First-principles data

formula & space group & case & functional & remark & E$_{vac}$ − E$_F$ [eV] & measured \\
\hline
orthorhombic CuInAl(110) surface & Fmmm & 4.4 Å slab & DFT-PBEsol & - & 4.32 & - \\
antifluorite diiridium phosphide(111) surface & - & 9.7 Å slab & DFT-PBE & - & 4.96 & - \\
CuAuSn & - & thin (001)-oriented layer, ~13 Å thick ({001} of the parent tetragonal lattice), outermost Sn replaced by In & PW91 & - & 4.29 & - \\
zirconium nitride bromide & - & S replacing Br (S$_{\mathrm{Br}}$) in a sheet, dopant: S, 12.5% & DFT-PBE & doubtful & 6.26 & - \\
monoclinic IrPtSi$_2$(001) surface & P2$_1$/m & 18.3 Å slab & DFT-PBE & - & 4.71 & - \\
AuCu4 & R-3m & (10-11) surface, 6.9 Å film & r2SCAN+rVV10 & - & 4.68 & - \\
rock-salt GaN & Fm-3m & (001) surface, 6.4 Å film & WC & - & 4.78 & GaN (P63mc): work function = 4.1 eV \\
nickeline (NiAs) & P63/mmc & (11-20) surface, 3.6 Å film & revPBE & - & 4.56 & - \\
ScAl2In3N6 & C2/m & (010) surface, 4.7 Å film & vdW-DF2 & - & 5.00 & - \\
tantalum tetratelluride & - & thin (110)-oriented layer, thickness ~9 Å, Se replacing the outermost Te atoms & DFT-PBEsol & - & 4.23 & - \\
Ta3CN2 & Ama2 & (010) surface, 13.6 Å film & DFT-PBEsol & - & 4.46 & - \\
rhombohedral C$_3$Si$_5$(11$\bar{2}$0) surface & R3m & 7.9 Å slab & WC & - & 4.69 & - \\